Calculated properties

| crystal | system | method | remark | distance of the leaving S from the S under attack [Å] | S···O separation of the attacked centre and the guest molecule's O [Å] | interatomic distance between the reacting molecule's O and the migrating H [Å] | distance between the leaving-group sulfur and the transferring hydrogen [Å] |
|---|---|---|---|---|---|---|---|
| GeS2 (amorphous) | reaction S-S + CH3OH → S-OCH3 + H-S of one molecule with one S-S bond, at one 2.05 Å bond picked as typical, with the attacked S bonded to 1 S and 1 Ge, and the leaving S to 1 S and 1 Ge at an angle of 101° to the bond, in the product | r2SCAN+rVV10 | a learned potential made the glass | 3.61 | 1.65 | 2.54 | 1.35 |